Simulation summary

GGA-PBEsol gives Al1 Fe3 H1 (Pm-3m) a DOS within ~0.4 eV of E_F of 0.770 states/eV per atom, a spin polarization around the Fermi energy of -63.75 % and a highest spin moment of any atom of 2.062 μ_B.

GGA-PBEsol gives B2 Fe1 Ni1 (Pmc2_1) a DOS within ~0.4 eV of E_F of 0.404 states/eV per atom.

GGA-PBE gives Pd4S (tetrapalladium sulfide) (P-42_1c) a DOS within ~0.4 eV of E_F of 0.623 states/eV per atom.

GGA-PBEsol gives a neutral Ni monovacancy (V(Ni)) (next to 2 Co and 10 Ni) in Co1 Ni3 (Cmmm) (32-atom cell) a DOS within ~0.4 eV of E_F of 1.343 states/eV per atom, a spin polarization around the Fermi energy of -69.03 %, a net magnetic moment of the simulation cell (spin only) of 28.13 μ_B and a highest spin moment of any atom of 1.725 μ_B.

vdW-DF-C09 gives Cl substituting for C (site 2 of 3) in Zr2W2C3 (R3m) (1 in 12) a DOS within ~0.4 eV of E_F of 0.383 states/eV per atom.

GGA-PBE gives the (100) surface of Ir1 Pd1 Si2 (Pmn2_1) (5.2 Å film) a DOS within ~0.4 eV of E_F of 0.402 states/eV per atom.

GGA-PBE predicts that Ge2Sn3 (C2/m) has a DOS within ~0.4 eV of E_F of 0.099 states/eV per atom.

PW91 gives a substitutional Sb impurity at the Si site (Sb(Si)) (6-fold site) in Ir1 Pt1 Si2 (P2_1/m) (1 in 16) a DOS within ~0.4 eV of E_F of 0.178 states/eV per atom.

GGA-PBE predicts that a substitutional Al impurity at the In site (Al(In)) in Heusler LuAu2In (25% Al) has a DOS within ~0.4 eV of E_F of 0.381 states/eV per atom.

rVV10 gives a neutral Sb monovacancy (V(Sb)) (5-fold site) in Ag1 Sb3 Ta2 (P-4m2) (24-atom cell) a DOS within ~0.4 eV of E_F of 0.598 states/eV per atom.

LAK predicts that C2 Mo3 N2 Ti1 (P-3m1) has a DOS within ~0.4 eV of E_F of 0.355 states/eV per atom.

r²SCAN gives a substitutional O impurity at the N site (O(N)) (next to 4 Ta and 2 W) in N2 Ta1 W1 (Pmm2) (12.5% O) a DOS within ~0.4 eV of E_F of 0.369 states/eV per atom.

GGA-PBE predicts that Ge1 Pd6 Si2 (P-6) has a DOS within ~0.4 eV of E_F of 0.228 states/eV per atom and an alloy formation enthalpy from the P31m parent compounds Pd2Si and Pd2Ge of -14.69 meV per atom.

r²SCAN+D3(BJ)-ATM predicts that F substituting for O (site 3 of 6) in CuZnO2 (P3m1) (1 in 18) has a DOS within ~0.4 eV of E_F of 0.639 states/eV per atom.

GGA-PBE predicts that As2 Mg1 Sn1 (R3m) (remark: doubtful: the average over energy may be far from the value at the Fermi level itself, and can even change the other way) has a DOS within ~0.4 eV of E_F of 0.129 states/eV per atom.

LDA gives a neutral interstitial H atom (H(i)) in C1 Cr2 N1 Nb2 (P2_1/m) (24-atom cell) a DOS within ~0.4 eV of E_F of 0.437 states/eV per atom.

rSCAN gives the neutral H self-interstitial (H(i)) in H1 Na2 (P-3m1) (27-atom cell) a DOS within ~0.4 eV of E_F of 0.168 states/eV per atom.

LDA gives a neutral vanadium monovacancy (v(V)) in B4 Mo1 V1 (Pmmm) (24-atom cell) a DOS within ~0.4 eV of E_F of 0.358 states/eV per atom.

GFN1-xTB (tight binding) gives C3 Si4 Sn1 (Pm) a DOS within ~0.4 eV of E_F of 0.220 states/eV per atom.

LDA predicts that TiMoS4 (P-6m2) has a DOS within ~0.4 eV of E_F of 0.231 states/eV per atom.

WC gives Al substituting for Sn (next to 3 Ge and 1 Sn) in Sn3Ge2Si (P3m1) (1 in 12) a DOS within ~0.4 eV of E_F of 0.140 states/eV per atom.

GFN1-xTB (tight binding) predicts that a substitutional Al impurity at the Si site (Al(Si)) in C1 Ge3 Si4 (P-43m) (25% Al) has a DOS within ~0.4 eV of E_F of 0.388 states/eV per atom.

r²SCAN predicts that a substitutional Mo impurity at the Ta site (Mo(Ta)) in C1 N2 Ta3 (R32) (1 in 12) has a DOS within ~0.4 eV of E_F of 0.382 states/eV per atom.

optB88-vdW predicts that Bi substituting for Te in PtTe2 (P-3m1) (1 in 18) has a DOS within ~0.4 eV of E_F of 0.366 states/eV per atom.

WC gives V6FeNi (Pm-3) a DOS within ~0.4 eV of E_F of 1.024 states/eV per atom.

GGA-PBEsol predicts that PdSe (palladium(II) selenide) (P4_2/mmc) (remark: doubtful) has a DOS within ~0.4 eV of E_F of 0.279 states/eV per atom.

GGA-PBEsol gives RhIrO4 (Pmn21) a DOS within ~0.4 eV of E_F of 0.509 states/eV per atom.

GGA-PBEsol gives a substitutional Pb impurity at the Fe site (Pb(Fe)) (6-fold site) in Bi1 Fe2 O6 Ti1 (R3) (1 in 8) (remark: not the ground state; doubtful) a DOS within ~0.4 eV of E_F of 0.332 states/eV per atom, a spin polarization around the Fermi energy of -86.59 % and a net magnetic moment of the simulation cell (spin only) of 32 μ_B.

LDA predicts that a neutral interstitial C atom (C(i)) in Pt (platinum) (R-3m) (under +2.4% of biaxial strain in the (111) plane, 27-atom cell) has a DOS within ~0.4 eV of E_F of 1.297 states/eV per atom.

r²SCAN gives a neutral interstitial B atom (B(i)) in Si3 Ti2 Zr3 (P6_3/mcm) (32-atom cell) a DOS within ~0.4 eV of E_F of 0.563 states/eV per atom.

r²SCAN gives Pd1 Pt3 Si4 (Pm) a DOS within ~0.4 eV of E_F of 0.227 states/eV per atom.

GGA-PBEsol predicts that W substituting for V in VMoN2 (P63/mmc) (1 in 8) has a DOS within ~0.4 eV of E_F of 0.323 states/eV per atom.